Calculated properties

Compound  Space group  System  Theory  Lowest zone-centre optical mode frequency calculated with r2SCAN (negative if imaginary) [cm^-1]  r2SCAN frequency of the highest-lying Γ phonon before the LO-TO correction [cm^-1]  min. cell-doubling phonon freq. (r2SCAN, imaginary as negative) [cm^-1]  Largest imaginary phonon frequency (r2SCAN, given as negative, 0 if none) [cm^-1]  Maximum phonon energy ħω_max (r²SCAN) [cm^-1]  r²SCAN mean phonon frequency [cm^-1]
sodium lutetium copper sulfide (Na₇Lu₈CuS₁₆)  #8  element: Cu  r2SCAN, harmonic  40  317  27  0  321  183